Calculations on NpCu2K2S4 (C2/m, monoclinic) with r²SCAN shifted to the HSE06 gap yield a long-wavelength index of refraction of 2.44, an electronic contribution to the dielectric constant of 5.96, a refractive index n (λ = 589 nm) of 2.97, a long-wavelength birefringence of 0.431, a birefringence Δn at 589 nm of 1.110 and an optical absorption edge at 1 μm⁻¹ (direct transitions only) of 1.70 eV.